Calculated properties

r2SCAN+rVV10 gives the removal of one surface atom as GeO(g) on Cl-terminated Ge(111) (one Cl per top Ge) with 2.4 O per nm² adsorbed (surface unit cell of 1.25 nm²) (remark: not checked against measurements; a rebuilt layer, which a real surface needn't reach; an upper bound) an E_removal (easiest site found, any ligands from the surface) of 2.58 eV.

RPBE//r2SCAN+rVV10 predicts that the removal of one surface atom as C(g) on diamond(111), with one H on each top C atom, after adsorbing 2.3 O per nm² (surface unit cell of 0.88 nm²) (remark: not checked against measurements; an upper bound) has an E_removal (easiest site found, any ligands from the surface) of 10.96 eV.

HSE06//r2SCAN+rVV10 gives the removal of one surface atom as NH3(g) on HF-modified AlN(0001) (2.0 HF adsorbed per nm², top Al initially 75% NH₂-capped and 25% NH₃-capped) (surface unit cell of 1.00 nm²) (remark: not checked against measurements; an upper bound; the polar slab has an unscreened field) an E_removal (easiest site found, any ligands from the surface) of 0.22 eV.

RPBE//r2SCAN+rVV10 gives the removal of one surface atom as HfF4(g) on initially bare amorphous HfO2, after adsorbing 15.1 HF per nm² (1.20 nm² cell) (remark: not checked against measurements; a rebuilt layer, which a real surface needn't reach; an upper bound; one patch of a glass that a learned potential made) an E_removal (easiest site found, any ligands from the surface) of 1.34 eV.

r2SCAN+rVV10 predicts that the removal of one surface atom as SiCl4(g) on rearranged clean β-Si₃N₄(0001) + 9.3 Cl(ads) per nm² (surface unit cell of 1.50 nm²) (remark: not checked against measurements; a rebuilt layer, which a real surface needn't reach; an upper bound) has an E_removal (easiest site found, any ligands from the surface) of 1.67 eV.

HSE06//r2SCAN+rVV10 gives the removal of one surface atom as In(g) on InP(110) surface carrying 12.2 adsorbed oxygen atoms per nm², with no adsorbates beforehand (surface unit cell of 1.47 nm²) (remark: not checked against measurements; a rebuilt layer, which a real surface needn't reach; an upper bound) an E_removal (easiest site found, any ligands from the surface) of 4.23 eV.

RPBE//r2SCAN+rVV10 predicts that the removal of one surface atom as Ir(g) on iridium (100) surface, bare before adsorption, with 0.9 × 10¹⁴ Cl atoms/cm² adsorbed (surface unit cell of 1.18 nm²) (remark: not checked against measurements; an upper bound) has an E_removal (easiest site found, any ligands from the surface) of 6.83 eV.

HSE06//r2SCAN+rVV10 gives the removal of one surface atom as SiCl3(g) on initially adsorbate-free 4H-SiC(112̄0) bearing 11.2 adsorbed HCl per nm² (surface unit cell of 1.07 nm²) (remark: not checked against measurements; a rebuilt layer, which a real surface needn't reach; an upper bound) an E_removal (easiest site found, any ligands from the surface) of 3.45 eV.

RPBE//r2SCAN+rVV10 predicts that the removal of one surface atom as Mo(g) on molybdenum (100) surface, bare before adsorption, with 1.3 × 10¹⁴ H atoms/cm² adsorbed (surface unit cell of 0.79 nm²) (remark: not checked against measurements; an upper bound; r2SCAN+rVV10's magnetism here may be an artefact) has an E_removal (easiest site found, any ligands from the surface) of 5.95 eV.

RPBE//r2SCAN+rVV10 gives the removal of one surface atom as GaCl3(g) on initially bare In0.5Ga0.5As(110), after adsorbing 12.3 Cl per nm² (1.46 nm² cell) (remark: not checked against measurements; a rebuilt layer, which a real surface needn't reach; an upper bound; the alloy is an ordered stand-in) an E_removal (easiest site found, any ligands from the surface) of 0.13 eV.

rev-vdW-DF2//r2SCAN+rVV10 predicts that the removal of one surface atom as W(g) on tungsten (110) surface, bare before adsorption, with 3.5 × 10¹⁴ I atoms/cm² adsorbed (surface unit cell of 0.85 nm²) (remark: not checked against measurements; an upper bound) has an E_removal (easiest site found, any ligands from the surface) of 10.02 eV.

r2SCAN+rVV10 gives the removal of one surface atom as SiF2(g) on monolayer F-terminated Si(111) (one F per top Si atom) after uptake of a further 6.9 F atoms per nm² (surface unit cell of 1.15 nm²) (remark: not checked against measurements; a rebuilt layer, which a real surface needn't reach; an upper bound) an E_removal (easiest site found, any ligands from the surface) of 2.24 eV.

rev-vdW-DF2//r2SCAN+rVV10 predicts that the removal of one surface atom as SiF4(g) on reconstructed α-cristobalite SiO₂(101) with NH₂, after replacing 4.9 NH₂ per nm² by F (surface unit cell of 1.63 nm²) (remark: not checked against measurements; a rebuilt layer, which a real surface needn't reach; an upper bound; the surface is metastable, as it has a lower form) has an E_removal (easiest site found, any ligands from the surface) of 6.99 eV.

RPBE//r2SCAN+rVV10 gives the removal of one surface atom as SiO(g) on initially bare NiSi(010), in the setting Pnma, whose b is the shortest axis, after adsorbing 10.6 O per nm² (1.13 nm² cell) (remark: not checked against measurements; a rebuilt layer, which a real surface needn't reach; an upper bound; the starting surface has a lower form) an E_removal (easiest site found, any ligands from the surface) of 3.45 eV.

RPBE//r2SCAN+rVV10 predicts that the removal of one surface atom as AgBr(g) on silver (111) surface, bare before adsorption, with 10.4 × 10¹⁴ Br atoms/cm² adsorbed (surface unit cell of 0.86 nm²) (remark: not checked against measurements; a rebuilt layer, which a real surface needn't reach; an upper bound) has an E_removal (easiest site found, any ligands from the surface) of 0.95 eV.

RPBE//r2SCAN+rVV10 gives the removal of one surface atom as H2O(g) on hydroxylated α-Al2O3(1-102), with 4.1 terminal OH and 4.1 bridging OH per nm², after adsorbing 0.8 HCl per nm² (surface unit cell of 1.22 nm²) (remark: not checked against measurements; an upper bound; the starting surface has a lower form) an E_removal (easiest site found, any ligands from the surface) of 1.13 eV.

rev-vdW-DF2//r2SCAN+rVV10 gives the removal of one surface atom as ZrBr(g) on initially bare ZrN(100), after adsorbing 4.8 Br per nm² (0.84 nm² cell) (remark: not checked against measurements; an upper bound) an E_removal (easiest site found, any ligands from the surface) of 8.70 eV.

rev-vdW-DF2//r2SCAN+rVV10 gives the removal of one surface atom as TaCl3(g) on initially bare Ta(110), after adsorbing 9.8 Cl per nm² (0.92 nm² cell) (remark: not checked against measurements; an upper bound) an E_removal (easiest site found, any ligands from the surface) of 6.86 eV.

r2SCAN+rVV10 gives the removal of one surface atom as SiS(g) on C54-type TiSi₂(001), clean and reconstructed, after S adsorption at 3.8 nm⁻² (surface unit cell of 1.57 nm²) (remark: not checked against measurements; a rebuilt layer, which a real surface needn't reach; an upper bound) an E_removal (easiest site found, any ligands from the surface) of 4.48 eV.

RPBE//r2SCAN+rVV10 gives the removal of one surface atom as SiH2(g) on O-modified H:Si₀.₅Ge₀.₅(100)-(2×1) (6.5 O adsorbed per nm², initially one H per dimer atom) (surface unit cell of 1.23 nm²) (remark: not checked against measurements; a rebuilt layer, which a real surface needn't reach; an upper bound; one random arrangement of the alloy) an E_removal (easiest site found, any ligands from the surface) of 3.91 eV.

rev-vdW-DF2//r2SCAN+rVV10 gives the removal of one surface atom as ZnBr2(g) on initially bare wurtzite ZnO(101̄0) after substituting 2 Br for each of 3.0 O per nm² (surface unit cell of 1.34 nm²) (remark: not checked against measurements; a rebuilt layer, which a real surface needn't reach; an upper bound) an E_removal (easiest site found, any ligands from the surface) of 2.18 eV.

r2SCAN+rVV10 gives the removal of one surface atom as Rh(g) on rhodium (111) surface, bare before adsorption, with 5.4 × 10¹⁴ I atoms/cm² adsorbed (surface unit cell of 0.75 nm²) (remark: not checked against measurements; an upper bound; r2SCAN+rVV10's magnetism here may be an artefact) an E_removal (easiest site found, any ligands from the surface) of 6.87 eV.

RPBE//r2SCAN+rVV10 gives the removal of one surface atom as CuCl(g) on initially bare Cu2O(111), after replacing 2.4 O per nm² by 2 Cl each (1.24 nm² cell) (remark: not checked against measurements; a rebuilt layer, which a real surface needn't reach; an upper bound; its electronic state is in doubt) an E_removal (easiest site found, any ligands from the surface) of 1.56 eV.